orthorhombic GdO$_{4}$W (Cmmm, orthorhombic) | DFT-PBEsol | volumetric mass density: 8.468 g/cm^3 | mean nearest-neighbour distance: 2.006 Å | lattice parameter a: 6.884 Å | unit-cell edge length b: 6.975 Å | unit cell dimension c: 3.308 Å | ⟨d⟩ from the Gd site to its 6 NNs: 2.273 Å
Mo3RuIrPt (Amm2), +2.4% uniaxial strain along [001] | DFT-r2SCAN | V/N: 15 Å3/atom
tetragonal Li (I4/mmm, tetragonal) | PBEsol+SOC | density of states within about 0.4 eV of the Fermi energy: 0.477 states/eV per atom
tetragonal Ag$_{2}$BiLiSe$_{4}$ (I$\bar{4}$, tetragonal) | DFT-r2SCAN | theoretical band gap: 0.0 eV
CrPt (P4/mmm), -2% uniaxial strain along [001] | DFT-r2SCAN | density of states within about 0.4 eV of the Fermi energy: 1.152 states/eV per atom | largest on-site spin moment: 3.118 Bohr magnetons | strain energy per atom: 4.090 meV atom⁻¹ | uniaxial tensile stress (negative in compression): -4.198 GPa; vs lab value: unstrained CrPt (CuAuI type, P4/mmm): ordered moment = 2.24 μB (for Cr, 300 K, atomically ordered)
rhombohedral CrNa$_{5}$Ni$_{4}$O$_{10}$ (R$\bar{3}$m, rhombohedral) | PBE+U | ΔH$_{f}$: -1.5 eV per atom
orthorhombic GaKTe$_{2}$ (Cccm, orthorhombic) | DFT-r2SCAN | ΔH$_{f}$: -0.8 eV per atom
LaTi2B2 (I4/mmm) | DFT-HSE06 (remark: doubtful: it includes the strain energy of another functional's geometry) | ΔH$_{f}$: -0.2 eV per atom
monoclinic Ge$_{2}$MoNb$_{2}$Si$_{4}$ (C2, monoclinic), under an applied pressure of 6 GPa | DFT-PBEsol | V/N: 14 Å3/atom
tetragonal Pb$_{4}$SSe$_{2}$Te (I$\bar{4}$2m, tetragonal), cell parameters taken from Hg$_{4}$SSe$_{2}$Te | DFT-PBEsol | density of states within about 0.2 eV of the Fermi energy: 0.303 states/eV per atom
tetragonal Ba$_{3}$Cl$_{2}$O$_{5}$Tb$_{2}$ (I4/mmm, tetragonal), -1.2% (110) biaxial strain | HSEsol | net spin moment: 1.0 μB/atom
monoclinic As$_{4}$Ga$_{2}$In$_{3}$P (Cm, monoclinic) | SCAN+rVV10 | hole eff. mass (directional harmonic avg.): 0.064 m_e
orthorhombic GeHf$_{2}$O$_{8}$Si (Pmma, orthorhombic) | DFT-r2SCAN | conduction-band effective mass: 0.46 m_e
orthorhombic BaBi$_{2}$Pd (Cmcm, orthorhombic), cell parameters taken from BaNiBi$_{2}$ | DFT-PBEsol | density of states within about 0.2 eV of the Fermi energy: 0.288 states/eV per atom
tetragonal RhV (P4/mmm, tetragonal), under an applied pressure of 9 GPa | AM05 | density of states within about 0.2 eV of the Fermi energy: 1.030 states/eV per atom | mean Fermi speed: 4.627 10⁵ m/s
TiSiC2 (Pmm2) | DFT-r2SCAN | density of states within about 0.2 eV of the Fermi energy: 0.344 states/eV per atom | mean Fermi speed: 5.131 10⁵ m/s
Sr2SnGeO6 (C2/m) | DFT-r2SCAN | conduction-band effective mass: 0.30 m_e
FePSe (Immm), on the lattice of TiPSe | DFT-r2SCAN | net spin moment: 0.9 μB/atom
tetragonal AsCs$_{2}$Eu$_{2}$P (P4mm, tetragonal), cell parameters taken from Cs$_{2}$Ca$_{2}$PAs | DFT-HSE06 | largest on-site spin moment: 6.721 Bohr magnetons
orthorhombic As$_{3}$Ga$_{2}$In$_{3}$P$_{2}$ (Imm2, orthorhombic) | DFT-r2SCAN | theoretical band gap: 0.6 eV
β-F$_{2}$Kr | rVV10 (remark: without LO-TO splitting) | highest Γ-point phonon frequency: 494 1/cm
rhombohedral Mo$_{7}$Ti$_{6}$ (R$\bar{3}$m, rhombohedral) | MACE-MPA-0 (machine-learned potential) | lowest q = 0 optical phonon frequency ν$_{opt}$ (minus sign if imaginary): 67.37 1/cm
rhombohedral F (R$\bar{3}$m, rhombohedral), under an applied pressure of 4 GPa | vdW-DF2 (remark: doubtful) | hole eff. mass (directional harmonic avg.): 2.494 m_e
monoclinic HfS$_{8}$SnV$_{2}$ (P2/m, monoclinic), cell parameters taken from TiV$_{2}$SnS$_{8}$ | HSE06+D3(BJ) | largest on-site spin moment: 1.041 Bohr magnetons
monoclinic Bi$_{2}$O$_{4}$Pb (C2/m, monoclinic) | MACE-MPA-0 (machine-learned potential) | incompressibility: 42 GPa
orthorhombic Br$_{3}$CsCu$_{2}$ (Cmcm, orthorhombic) | DFT (LDA) | ΔH$_{f}$: -1.0 eV per atom
orthorhombic CTe$_{2}$ (Cmce, orthorhombic), under an applied pressure of 6 GPa | TASK | density of states within about 0.2 eV of the Fermi energy: 0.159 states/eV per atom
Cs4Ag2PBi (Amm2) | r²SCAN+rVV10 | optical absorption threshold at 10 per micron: 1.925 eV | R at 589 nm: 33.30 % | index of refraction n for 589 nm light: 3.539 | extinction coefficient κ (λ = 589 nm): 0.788 | index of refraction n for 193 nm light: 1.085 | extinction coefficient κ (λ = 193 nm): 1.095
rhombohedral HgS$_{2}$Se$_{3}$Zn$_{4}$ (R3m, rhombohedral), -1.6% (10$\bar{1}$0) biaxial strain | DFT-HSE06 | theoretical band gap: 1.9 eV
rhombohedral MgNi$_{9}$Y$_{2}$ (R3m, rhombohedral), +1.5% (10$\bar{1}$0) biaxial strain | DFT-HSE06 | net spin moment: 0.3 μB/atom
monoclinic CCo$_{2}$P$_{2}$Sr$_{2}$ (C2/m, monoclinic) | DFT-PBEsol | density of states within about 0.2 eV of the Fermi energy: 0.625 states/eV per atom
rhombohedral ordered Hf$_{0.75}$Zr$_{0.25}$S$_{2}$ (R$\bar{3}$m, rhombohedral), +3.6% strain along [1$\bar{1}$00], no Poisson relaxation | HSE06+D3 | theoretical smallest valence-to-conduction band gap at the same k-point: 1.920 eV | hole eff. mass (directional harmonic avg.): 0.845 m_e | uniaxial tensile stress (negative in compression): 4.690 GPa